Calculated properties

HSE06 ΔSCF on r2SCAN geometries run on Ga-Zn-O in the amorphous phase (Ga:Zn at. ratio 2:1), O atom (of a hydroxyl; neighbours Ga at 1.87 Å (which has 4 O), Zn at 2.06 Å (4 O), Ga at 2.32 Å (6 O); H at 0.979 Å; 0.98 Å from the defect) at an O vacancy holding two H (charge +2; as one H on metal and a hydroxyl; the missing O was bonded to 2 Ga and 1 Zn; nearest metals Ga at 1.7 Å, Zn at 2.0 Å, Ga at 2.5 Å, Zn at 2.9 Å and Ga at 3.1 Å) (remark: a learned potential made the glass; includes a lasting rearrangement of the glass; without the cell's charged background, about 0.2 eV higher per unit of positive charge) finished: O 1s chemical shift in binding energy, referenced to the average of all O sites in the defect-free film = 1.74 eV
r²SCAN run on amorphous indium gallium zinc oxide with an atomic ratio of In:Ga:Zn = 3:2:1, O atom (bonded to 2 In and 2 Ga; 3.31 Å from the defect) at interstitial H (charge +1; as a hydroxyl; nearest metals Ga at 2.4 Å, Ga at 2.6 Å, Ga at 2.6 Å, In at 2.6 Å and In at 2.9 Å) (remark: not checked against measurements; a learned potential made the glass; without the cell's charged background, about 0.2 eV higher per unit of positive charge; with the core hole its sign may differ) finished: O 1s binding energy shift in the initial-state approximation, relative to the O mean in the pristine film = 0.75 eV, initial-state O 1s core-level shift (CLS) from the same atom's binding energy in the pristine structure = 0.15 eV
HSE06//r2SCAN+rVV10 run on Si₀.₅Ge₀.₅(100)-(2×1) bearing one H on each dimer atom, following adsorption of 2.4 HCl per square nanometre, reaction HCl(g) → HCl(surface, split or whole), 1.23 nm² slab cell (remark: r2SCAN+rVV10 missed its lab check on metals; a rebuilt layer, which a real surface needn't reach; one random arrangement of the alloy) finished: ΔEr averaged over coverage from 0 to this value = -0.75 eV, average reaction energy from 1.6 per nm² to this coverage = -0.89 eV
r2SCAN+rVV10//rev-vdW-DF2 run on dissociation of adsorbed CCHCHCHCC into adsorbed CCCHCHCC and H on Ir(100) (remark: not checked against measurements) finished: reaction energy with each species adsorbed separately = -0.48 eV
GGA-PBEsol run on GB diffusion of H in fcc Rh, Σ9 (114)[11̄0] symmetric tilt boundary (remark: the same calculation in r2SCAN missed its lab check) finished: ΔE for moving the solute from its most stable bulk Rh site to the segregation site (negative = downhill) = -0.20 eV
PBEsol at r2SCAN's lattice run on beta-Ga2O3 (C2/m), Li on Ga's site next to N on O's site, charge +3, at a 4-fold site of Ga and a 3-fold site of O, C1 symmetry, local vibrational mode: the 3rd highest of 3 (remark: its lab check passed, but had no case like this; may lie within the host's longitudinal optical band) finished: harmonic vibrational wavenumber = 804 1/cm
LAK on r2SCAN geometries run on In-Ga-O in the amorphous phase (In:Ga at. ratio 1:2), O atom (bonded to 1 In and 2 Ga at 1.83 to 2.05 Å), pristine structure from quench run 6 (remark: such values missed their lab check; a learned potential made the glass) finished: ¹⁷O quadrupolar coupling constant C_Q = 5.29 MHz
LDA on r2SCAN+rVV10 geometries run on a free-standing (010) film of 4 cation layers cut from polar orthorhombic (Pca21) ZrO2, polar axis c, with 2 H2O taken up on each face per 27 Å² cell (remark: the same calculation in r2SCAN+rVV10 missed its lab check; the bare film is only metastable; it may have no barrier to the lower form; only metastable) finished: adsorption energy per H₂O relative to the bare film (negative if favorable) = -1.980 eV
HSE run on tetragonal zirconium orthosilicate (I4₁/amd), point defect Vac_O, total spin moment of 1 μB in the +1 charge state and 0 μB in the 0 charge state (remark: one charge is never the lowest (negative U); such barriers missed their lab check, and real ones can be far lower) finished: ΔEb for electron capture, q = +1 (classical, from potential energy curves along the configuration coordinate) = 0.93 eV, Marcus barrier for electron capture in charge state +1 = 0.75 eV, classical barrier to hole trapping by the defect in charge state 0, from configuration-coordinate curves = 0.55 eV, Marcus hole-capture barrier, q = 0 = 0.50 eV
DD-r2SCAN run on 4H-carborundum, (Vac_Si–Ti_Si) defect complex, hexagonal and quasi-cubic Si sites, net spin 2 μB at charge 0 and 3 μB at charge -1, metastable configuration at charge 0 (remark: the same atoms are lower as another defect; may be a broken-symmetry spin state; the spin is unsure; the pair isn't bound at some charges) finished: ΔQ in the one-dimensional configuration coordinate diagram (0/-1) = 0.63 amu^½ Å, maximum atomic displacement between charge states 0 and -1 = 0.05 angstrom
HISS run on unsaturated bond on a C atom bonded to three Si atoms, close to the interface of SiO₂ on the polar faces of 4H-SiC, model 2, 0.8 Å into the 4H-SiC from interface 2, the C face, (000-1), of 4H-SiC against SiO2, total charge 0, reaction: C• + H2 → C-H + H (remark: one path at one site in one model; the same calculation in HSE06 missed its lab check) finished: ETS − EFS = 0.24 eV
PBE0-D3(BJ) on r2SCAN+rVV10 geometries run on CaMgSi₂O₆ glass, reaction Si-O + NH3 → Si-NH2 + H-O of one molecule with one Si-O bond, at one 1.62 Å bond picked for a low transition state, with the attacked Si bonded to 4 O, and the leaving O to 1 Si, 2 Mg and 1 Ca at angles of 77°, 96° and 147° to the bond (remark: a learned potential made the glass; the highest of 3 saddles; the attacked bond doesn't fully break) finished: calculated Eg(Γ) at the transition state = 4.75 eV